DFT results

Crystal; Symmetry; System; Functional; Remark; Result
amorphous In-Ga-Zn-O (In:Ga:Zn = 1:3:6); -; "Zn atom (bonded to 4 O; 3.53 Å from the defect) at an O vacancy (charge 0; the missing O was bonded to 1 Ga and 3 Zn; nearest metals Ga at 1.6 Å, Zn at 1.7 Å, Zn at 1.8 Å, Zn at 2.7 Å and Zn at 3.0 Å)"; DFT-r2SCAN; "not checked against measurements; a learned potential made the glass; with the core hole its sign may differ"; "initial-state Zn 1s binding-energy shift (relative to its element's mean in the defect-free film) 0.08 eV; initial-state Zn 1s binding-energy shift (relative to the same atom without the defect) 0.02 eV"
I/CoSi2(111) (Si-Co-Si trilayer termination) at 0.9 I nm⁻², from the clean surface; -; reaction I(g) → I(surface), 1.10 nm² slab cell; r2SCAN+rVV10; not checked against measurements; mean reaction energy (from zero up to this coverage) -2.71 eV
zinc blende GaN with Fe on 4.17% of the cation sites; -; stress-free, one quasi-random Ga46Fe2N48 cell; DFT-r2SCAN; not checked against measurements; energy relative to the wurtzite phase 13.7 meV per formula unit
2H-WSe2; P63/mmc; P on Se's site, net spin 1 μB at charge 0 and 0 μB at charge -1; HISS; this method missed its lab check; "transition level above valence band (0/-1) 0.10 eV; transition level below conduction band (0/-1) 1.44 eV"